Simulation summary

At the rev-vdW-DF2//r²SCAN+rVV10 level, the reaction AsH2* → AsH* + H* (decomposition of an adsorbed fragment; the group's H moves to a surface P atom that is three or more bonds from its site, and its As atom bonds to a surface P atom that is three or more bonds from its site) at two bonded surface atoms (Ga-AsH2 and P-H) on otherwise clean GaP(110) surface (periodic cell with a 1.25 nm² cross section) (remark: r2SCAN+rVV10 missed its lab check on barriers; the saddle may be that of another motion) shows an E<sub>a</sub> of 1.35 eV and a reverse barrier height of 0.09 eV.
At the HSE06-D3(BJ)//r²SCAN+rVV10 level, the etch step (*O)Si(OH)3 + H2O(g) + H2O(g) → *OH + H2O(g) + Si(OH)4(g) (H2O breaking the last Si-O back bond, with a second H2O as the proton's relay; once the site has reacted with 1 H2O) on amorphous SiO<sub>2</sub> (4.1 OH/nm²) (initial d(Si–O) = 1.61, 1.62, 1.63, 1.64 Å at one Si site, 1.45 nm² supercell) (remark: r2SCAN+rVV10 missed its lab check on barriers; a higher saddle may lie on the way; one patch of a glass that a learned potential made; one site of one small amorphous model; the surface is metastable, as it has a lower form) shows an E<sub>a</sub> from the adsorbed state of 1.91 eV, a transition-state energy vs. reactants at infinite separation of 0.60 eV, a transition-state energy relative to the adsorbed products of 1.47 eV and a highest overall barrier between any state and a later state, with the desorption step counted of 2.15 eV.
At the rev-vdW-DF2//r²SCAN+rVV10 level, the etch step *InBr + Br2(g) → *InBr-Br + Br (on 1 As), where Br is shared with In (Br2 splitting its Br-Br bond; once the site has reacted with 1 Br2) on clean InAs(110) surface (lateral cell area of 1.57 nm²) (remark: not checked against measurements; a barrierless path may exist; a higher saddle may lie on the way; a lower path may exist; the saddle covers only a later part of the step) shows an activation barrier from the start of the path of 0.23 eV and a transition-state energy vs. reactants at infinite separation of -2.12 eV.
At the rev-vdW-DF2//r²SCAN+rVV10 level, the ligand transfer Cl* + H(Me2amd) → Me2amd* + HCl (Me2amd = N,N'-dimethylacetamidinate), which hands Me2amd to a top Co atom (originally bonded to 5 Cl) on CoCl2(10-14) (1.49 nm² cell) (remark: r2SCAN+rVV10 missed its lab check on barriers; a lower path may exist; its electronic state is in doubt; the saddle may be that of another motion) shows an E<sub>a</sub> from the adsorbed state of 1.59 eV, a transition-state energy vs. reactants at infinite separation of 0.16 eV and a transition-state energy relative to the adsorbed products of 0.01 eV.
According to rev-vdW-DF2//r²SCAN+rVV10, the etch step (*Ge)(*Si)Si(OH)2 + H2O(g) + H2O(g) → (*Si)Si(OH)3 + *GeH + H2O(g) (H2O breaking the Si-Ge back bond, with a second H2O as the proton's relay; once the site has reacted with 1 H2O) on dimerized Si<sub>0.5</sub>Ge<sub>0.5</sub>(100)-(2×1) with all dimer atoms singly capped by hydrogen (the Si whose 2.40 Å bond is severed, initially bonded to O (1.64, 1.65 Å), Si (2.36 Å) and Ge (2.40 Å), simulation cell of 1.22 nm²) (remark: r2SCAN+rVV10 missed its lab check on barriers; one random arrangement of the alloy) has an E<sub>a</sub> (from the adsorbed state) of 1.26 eV, a relative TS energy (separated reactants = 0) of 0.22 eV and a backward activation energy E<sub>a</sub>,b (adsorbed products as reference) of 1.03 eV.
At the r²SCAN+rVV10 level, the etch step (*Ge)GeH2F + H2O(g) → *GeH + GeH2F(OH)(g) (H2O breaking the last Ge-Ge back bond) on Ge(111):H (1 H per top Ge) (periodic slab with a lateral area of 1.25 nm²) (remark: this method missed its lab check on barriers) shows an E<sub>a</sub> (from the adsorbed state) of 1.59 eV, a relative TS energy (separated reactants = 0) of 1.24 eV, a backward activation energy E<sub>a</sub>,b (adsorbed products as reference) of 1.13 eV and a maximum energy increase from any state to any later state along the reaction path, counting desorption of 1.59 eV.
At the HSE06-D3(BJ)//r²SCAN+rVV10 level, the reaction O-H* + O-Ti(OMe)3* → (O)2Ti(OMe)2* + MeOH (later ligand exchange; following O-H* + Ti(OMe)4 → O-Ti(OMe)3* + MeOH; the grafted Ti is bonded to one O and one OH of the surface) on anatase TiO<sub>2</sub>(001) ALD starting surface with 4.7 terminal hydroxyls (OH) per nm² (1.28 nm² slab cell) (remark: r2SCAN+rVV10 missed its lab check on barriers; may be largely strain) shows an E<sub>a</sub> of 0.85 eV and an energy barrier of the reverse surface reaction, from adsorbed products of 0.05 eV.
According to HSE06-D3(BJ)//r²SCAN+rVV10 with a ωB97M-V cluster correction, the etch step (*Si)(*SiH)2SiH + I(g) → (*Si)(*SiH)2Si• + HI(g) (I• taking H) on Si(110):H (1 H per top Si) (periodic slab with a lateral area of 1.25 nm²) (remark: r2SCAN+rVV10 missed its lab check on barriers; a barrierless path may exist; no saddle was found; semilocal DFT tends to lower or remove radicals' barriers) has an E<sub>a</sub> (from the adsorbed state) of 0.55 eV.
At the RPBE//r²SCAN+rVV10 level, the etch step H2O2(g) → H2O (near the surface, with no covalent bond to it) + O (on the site's neighbour Si and a further C), with the surface's Si-C parted (the first reaction of H2O2 near the C-Si back bond of (*Si)3CH) on 4H-SiC(000-1), with one H on each top C atom (0.98 nm² cell) (remark: r2SCAN+rVV10 missed its lab check on barriers; a structure isn't fully relaxed; another bond may react more easily; on the hexagonally stacked one of this polytype's two terraces) shows an E<sub>a</sub> (from the adsorbed state) of 1.78 eV, a relative TS energy (separated reactants = 0) of 1.89 eV, an activation energy of the reverse reaction of 3.19 eV and a largest energy rise from any state to a later one on the reaction profile (overall barrier) of 1.89 eV.
At the HSE06-D3(BJ)//r²SCAN+rVV10 level, the etch step (*N)SiF3 + H2S(g) → *NH + SiF3(SH)(g) (H2S breaking the last Si-N back bond; once the site has reacted with 2 HF; the site also has a dative bond) on β-Si<sub>3</sub>N<sub>4</sub>(0001) (NH<sub>2</sub>: 6.0 nm⁻², NH: 6.0 nm⁻²) (periodic slab with a lateral area of 1.50 nm²) (remark: r2SCAN+rVV10 missed its lab check on barriers; other bonds change too; the reference surface relaxed to a lower form) shows an E<sub>a</sub> (from the adsorbed state) of 1.23 eV, a relative TS energy (separated reactants = 0) of 0.84 eV, a backward activation energy E<sub>a</sub>,b (adsorbed products as reference) of 1.35 eV and a maximum energy increase from any state to any later state along the reaction path, counting desorption of 1.23 eV.
According to RPBE//r²SCAN+rVV10, the reaction OMe* → H2C=O* + H* (ligand's decomposition on a metal; following MeOH → OMe* + H) on uncovered Ir(111) surface (1.02 nm² slab cell) has an E<sub>a</sub> of 0.28 eV and a reverse reaction barrier of 0.26 eV.
At the rev-vdW-DF2//r²SCAN+rVV10 level, the ligand transfer F* + AlCl3 → Cl* + AlFCl2, which hands Cl to a top Mg atom (originally bonded to 5 F) on MgF<sub>2</sub>(110) (lateral cell area of 1.58 nm²) (remark: r2SCAN+rVV10 missed its lab check on barriers; no saddle was found; the ligand ends on another atom) shows an E<sub>a</sub> from the adsorbed state of 2.20 eV.
At the rev-vdW-DF2//r²SCAN+rVV10 level, the etch step *Ga + *NH2 + HF(g) + HF(g) → *Ga-F + HF(g) + NH3(g) (HF turning NH2 into NH3, with a second HF as the proton's relay) on GaN(10-10) facet whose top Ga atoms each carry one NH<sub>2</sub> and whose top N atoms each carry one H (periodic slab with a lateral area of 0.99 nm²) (remark: not checked against measurements; a higher saddle may lie on the way; the saddle covers only a later part of the step; the saddle covers only part of the step) shows a ΔE‡ relative to the initial state of the path of 0.98 eV, a relative TS energy (separated reactants = 0) of -1.14 eV, a backward activation energy E<sub>a</sub>,b (adsorbed products as reference) of 0.58 eV and a maximum energy increase from any state to any later state along the reaction path, counting desorption of 1.23 eV.
According to r²SCAN+rVV10, the reaction O-H* + Mg(EtCp)2 → O-Mg(EtCp)* + EtCpH (first ligand exchange) on hydroxylated Al<sub>2</sub>O<sub>3</sub>(0001) of the α phase, with 15.3 bridging OH groups per nm² (periodic cell with a 1.37 nm² cross section) (remark: this method missed its lab check on barriers) has an activation energy E<sub>a</sub> measured from the adsorbed state of 0.94 eV, a relative energy of the TS (separated reactants = 0) of -0.62 eV, a reverse energy barrier from the product state before desorption of 1.35 eV and an overall barrier height including desorption, max(E<sub>j</sub> − E<sub>i</sub>) over all states i and later states j of 0.94 eV.
According to r²SCAN+rVV10, the reaction TiCl4 → TiCl3* + Cl* (dissociative adsorption) on bare ZrO<sub>2</sub>(-111) (monoclinic) (periodic cell with a 1.33 nm² cross section) (remark: this method missed its lab check on barriers) has an activation energy E<sub>a</sub> measured from the adsorbed state of 0.34 eV, a relative energy of the TS (separated reactants = 0) of -2.71 eV and a reverse barrier height of 0.30 eV.
At the RPBE//r²SCAN+rVV10 level, the reaction SiH3CH3(g) → SiH3* + CH3* (dissociative adsorption; SiH3 goes to the Sn atom and CH3 to the Ge atom) at the two atoms of one dimer (bare Ge and bare Sn) on otherwise H-covered Ge(001)-2×1 (2.56 nm² cell) (remark: r2SCAN+rVV10 missed its lab check on barriers; the saddle covers only part of the step) shows an E<sub>a</sub> from the adsorbed state of 1.44 eV and a saddle-point energy relative to the separated reactants of 1.68 eV.
At the RPBE//r²SCAN+rVV10 level, the reaction Ga(C2H5)3(g) + H* → Ga(C2H5)2* + C2H6(g) (exchange with a surface group; the molecule's C atom bonds to the surface group's H atom, and the rest of the molecule stays on the surface) at a surface N adatom on H-terminated AlN(0001)-(2×2) with N adatoms (1.00 nm² slab cell) (remark: not checked against measurements; a higher saddle may lie on the way; a lower path may exist; the saddle covers only a later part of the step) shows an E<sub>a</sub> (relative to the path's starting point) of 1.31 eV and a saddle-point energy relative to the separated reactants of 0.72 eV.
According to rev-vdW-DF2//r²SCAN+rVV10, the reaction O-H* + SiH3(NiPr2) → O-SiH3* + HNiPr2 (first ligand exchange) on hydroxylated MgO(111), with 13.1 bridging OH per nm² (periodic cell with a 0.91 nm² cross section) (remark: r2SCAN+rVV10 missed its lab check on barriers; a higher saddle may lie on the way; a lower path may exist) has an activation energy E<sub>a</sub> measured from the adsorbed state of 0.79 eV, a relative energy of the TS (separated reactants = 0) of 0.31 eV, a reverse energy barrier from the product state before desorption of 1.85 eV and an overall barrier height including desorption, max(E<sub>j</sub> − E<sub>i</sub>) over all states i and later states j of 0.79 eV.
At the rev-vdW-DF2 on r²SCAN+rVV10 geometries level, the reaction Si-O + NH3 → Si-NH2 + H-O of one molecule with one Si-O bond in a-ZrSiO<sub>4</sub> (for cleavage of one 1.68 Å bond chosen for its low final-state energy, with attack on Si bound to 4 O and the leaving O bridging 1 Si and 2 Zr at 101° and 129° to the cleaved bond) (remark: barely checked against measurements; a learned potential made the glass; other bonds change too; probably about 0.2 eV too low, to judge by coupled cluster on molecules; the search is unsure in glasses with a metal; includes the molecule's move from another atom, where it may react more easily) shows a ΔE‡ relative to the molecule's lowest minimum beside the bond of 2.39 eV.
According to ωB97M-V//r²SCAN+rVV10, the ligand transfer Cl* + HBr → Br* + HCl, which hands Br to a top Cu atom (originally bonded to 3 Cl) on CuCl(110) (1.60 nm² cell) (remark: r2SCAN+rVV10 missed its lab check on barriers; a lower path may exist; the whole slab distorted, so it may not be the real surface) has an E<sub>a</sub> from the adsorbed state of 0.51 eV, a transition-state energy vs. reactants at infinite separation of 0.22 eV, a transition-state energy relative to the adsorbed products of 0.78 eV and a highest overall barrier between any state and a later state, with the desorption step counted of 0.51 eV.
At the RPBE//r²SCAN+rVV10 level, the reaction O-H* + NbCl5 → O-NbCl4* + HCl (first ligand exchange) on hydroxylated monoclinic HfO<sub>2</sub>(-111), with 2.3 terminal OH and 2.3 bridging OH per nm² (periodic cell with a 1.31 nm² cross section) (remark: r2SCAN+rVV10 missed its lab check on barriers; other bonds change too; the saddle covers only part of the step) shows an activation energy E<sub>a</sub> measured from the adsorbed state of 0.77 eV, a relative energy of the TS (separated reactants = 0) of -0.25 eV and a reverse barrier from an intermediate of 0.23 eV.
At the r²SCAN+rVV10 level, the etch step *Ga + *AsH + HF(g) + HF(g) → *Ga-F + *AsH-H + HF(g) (HF splitting its H-F bond over Ga and AsH, with a second HF as the proton's relay) on GaAs(100)-(2×2), ending in As dimers with one H each (lateral cell area of 1.28 nm²) (remark: not checked against measurements) shows an E<sub>a</sub> from the adsorbed state of 1.03 eV, a transition-state energy vs. reactants at infinite separation of 0.15 eV and a reverse barrier from an intermediate of 1.03 eV.
According to r²SCAN+rVV10, the etch step *Zr + *NH2 + HF(g) → *Zr-F + NH3(g) (HF turning NH2 into NH3; once the site has reacted with 2 HF) on bare ZrN(100) (1.36 nm² cell) (remark: not checked against measurements) has an E<sub>a</sub> from the adsorbed state of 0.35 eV, a transition-state energy vs. reactants at infinite separation of -0.60 eV and a transition-state energy relative to the adsorbed products of 1.58 eV.
According to r²SCAN+rVV10, the reaction O-H* + O-ZnCl* → (O)2Zn* + HCl (later ligand exchange; following O-H* + ZnCl2 → O-ZnCl* + HCl; the grafted Zn is bonded to one O and one OH of the surface) on hydroxylated wurtzite ZnO(0001) bearing 5.6 bridging OH groups per nm² (periodic cell with a 1.08 nm² cross section) (remark: this method missed its lab check on barriers; the polar slab has an unscreened field; the saddle may be that of another motion) has an E<sub>a</sub> of 2.63 eV, a reverse energy barrier from the product state before desorption of 0.12 eV and an overall barrier height including desorption, max(E<sub>j</sub> − E<sub>i</sub>) over all states i and later states j of 2.99 eV.
At the PBE0-D3(BJ) on r²SCAN+rVV10 geometries level, the reaction Ti-O + NH3 → Ti-NH2 + H-O of one molecule with one Ti-O bond in a-TiSi<sub>2</sub>O<sub>6</sub> (for cleavage of one typical Ti–O bond of length 1.79 Å, Ti center bound to 4 O, departing O bound to 1 Si and 1 Ti, Ti–O–Si angle 129°) (remark: barely checked against measurements; a learned potential made the glass; other bonds change too; probably about 0.2 eV too low, to judge by coupled cluster on molecules; the search is unsure in glasses with a metal; includes the molecule's move from another atom, where it may react more easily; the attacked bond doesn't fully break) shows a ΔE‡ relative to the molecule's lowest minimum beside the bond of 2.15 eV.